Calculated properties

Interstitial C paired with Mn substituting for Mo in Mo [Im-3m] (108-site supercell, pair separation 3.52 Å, 2 common host neighbors, C coordinated by 6 Mo) was studied in r2SCAN (remark: not checked against measurements; the functionals find different magnetic states; this functional magnetizes the host in some of these cells, perhaps spuriously; the interaction reaches far, so further shells and periodic images may matter), where its E_bind (> 0 attractive, < 0 repulsive) equals 0.128 eV.